Computed values

compound & theory & extent of dopant drive-in [nm] & sheet resistance (Rsh) [Ω/sq] & dopant roll-off at the junction [nm/decade] & active surface doping concentration [10¹⁹ cm⁻³] \\
\hline
Si:P (15 nm, 6×10²⁰ cm⁻³) on Si:B (3×10¹⁸ cm⁻³) annealed for 0.2 s at 1250 °C with 0.5× interstitials & VASP (LDA) & 44.0 & 148 & 5.27 & 26.9 \\
30 nm of Si with 1×10²¹ cm⁻³ As on 1×10¹⁸ cm⁻³ B, after 0.0086 s at 1250 °C with 0.8 times the interstitials & our DFT code (PBEsol) & 3.13 & 194 & 0.428 & 22.0 \\
60 nm of Si with 1×10²¹ cm⁻³ P on 1×10¹⁸ cm⁻³ In, after 0.001 s at 1175 °C with 0.6 times the interstitials & VASP (r2SCAN) with the Fermi model & 3.07 & 91.2 & 0.383 & 26.8 \\
Si (top layer: 35 nm, P 4×10²⁰ cm⁻³, substrate: Ga 5×10¹⁸ cm⁻³, anneal: 0.001 s at 1180 °C) & our DFT code (PBEsol) & 1.85 & 149 & 0.464 & 31.5 \\